DFT results

According to r2SCAN, Mg2Au (Pnma, orthorhombic) (r2SCAN structure, axes b < a < c) has a ballistic conductance per area (across the (001) plane) of 0.711 ×10¹⁵ S/m², a ballistic conductance per area (across the (100) plane) of 0.656 ×10¹⁵ S/m², a ballistic conductance per area (across the (010) plane) of 0.693 ×10¹⁵ S/m², a ballistic conductance per area (across the (110) plane) of 0.713 ×10¹⁵ S/m², a ballistic conductance per area (across the (101) plane) of 0.652 ×10¹⁵ S/m² and a ballistic conductance per area (across the (011) plane) of 0.715 ×10¹⁵ S/m². At the PBEsol level, tetragonal P42/nmc ZrO2 with Gd substituting 6.25% of the cation sites and charge-compensating vacancies on 1.56% of the O sites (clamped to the polar phase's (111) plane at -1% biaxial strain, in its own lowest orientation, one quasi-random Zr30Gd2O63 cell) (remark: not checked against measurements) shows a mean optical permittivity of 5.52. According to r2SCAN, monoclinic β-Ga2O3 (C2/m) with 1.67% of the Ga atoms replaced by Sb (6.3×10²⁰ cm⁻³) (periodic array of neutral dopants, site beside 6 O, at the undoped r2SCAN lattice, site symmetry m, no spin-orbit coupling) (remark: not checked against measurements; another form is close in energy, and other methods may prefer it) has a shift of the valence band edge on doping (aligned at the host's cores) of -0.013 eV, a spectral weight kept by the valence band edge of 98 % and a share of the valence band edge on Sb of 0.1 %. At the r²SCAN+rVV10 level, a 5-atom W cluster on W(110) (lowest heaped or upright form) shows a shortest W-W distance within the cluster of 2.41 Å, a shortest distance to a surface W atom of 2.54 Å, a net Bader charge on the cluster of -0.08 e, a net Hirshfeld spin moment on the cluster of 0.3 μB and an adhesion energy against the free cluster frozen in this shape (positive if bound) of 19.23 eV. According to r²SCAN+rVV10, lone iridium adatom on suspended monolayer graphene with a subnanometre pore of one missing C6 ring, its 6 rim atoms replaced by oxygen (at the transition state for passing through) has a distance from the sheet's mid-plane of 0.00 Å, a Bader charge of Ir of 0.08 e, a Hirshfeld moment of Ir of 2.71 μB, a net spin moment of 3 μB, a shortest Ir-O distance of 2.82 Å and a deformation energy of the sheet of 0.02 eV. At the r²SCAN+rVV10//rev-vdW-DF2 level, the reaction Ni(dmap)2(g) + 1/2 Si2H6(g) → NiSi(s) + 2 CH3N(CH3)CH2C(CH3)O(g) + 5/2 H2(g) (dmap: 1-dimethylamino-2-propoxide) (remark: this method missed its lab check, putting depositions too far uphill) shows an electronic reaction energy of 0.18 eV, a reaction free energy with each gas at 1 bar (200 °C) of -2.55 eV, a reaction free energy with each gas at 1 bar (300 °C) of -3.03 eV and a reaction free energy with each gas at 1 bar (400 °C) of -3.53 eV. According to rev-vdW-DF2, Ni(CO)4(ads) on (Al,Ni)-terminated NiAl(110) with CH3(ads) already present at 3.2 nm⁻² (0.94 nm² cell) (remark: it may split as it lands) has a net Bader charge on the adsorbate of -0.97 e, a work function change on adsorption of 0.39 eV and a highest harmonic wavenumber of the adsorbate of 2022 cm-1. According to LAK on r²SCAN geometries, a Ga atom (neighbours O at 1.87, 1.91 and 1.95 Å; nearest metal Ga at 3.17 Å; 1.51 Å from the defect) with the most spin in its sphere at an O vacancy (charge +1; the missing O was bonded to 2 Ga and 1 Zn; nearest metals Ga at 1.5 Å, Zn at 2.3 Å, Ga at 2.4 Å, Ga at 3.0 Å and Ga at 3.1 Å) in a-GaZnO (Ga:Zn = 2:1) (remark: not checked against measurements; a learned potential made the glass; the isotropic part lacks core polarization; this form is never the stable one in HSE06) has an isotropic ⁶⁹Ga hyperfine coupling of 3253 MHz, a principal ⁶⁹Ga hyperfine value (smallest in size) of 3179 MHz, a principal ⁶⁹Ga hyperfine value (middle in size) of 3180 MHz and a principal ⁶⁹Ga hyperfine value (largest in size) of 3402 MHz.